Within r2SCAN ΔSCF on r2SCAN+rVV10 geometries, a Co atom (in C12H10Co2O6; bonded to 4 C and Co, and to O of the surface) of reacted dicobalt hexacarbonyl tert-butylacetylene (rearranged) on hydroxylated m-ZrO2(-111) at a bridging OH coverage of 4.5 nm⁻² (surface coverage 0.75 nm⁻²) (remark: not checked against measurements; other products may be lower; less sure for a transition metal in a compound) is found to have a core-level Co 2p3/2 binding-energy shift (relative to Co bonded to 5 C and Co in gaseous CCTBA) of -0.81 eV, an initial-state part of the Co 2p3/2 shift (relative to Co bonded to 5 C and Co in gaseous CCTBA) of -0.06 eV and a final-state (screening) part of the Co 2p3/2 shift (relative to Co bonded to 5 C and Co in gaseous CCTBA) of -0.75 eV.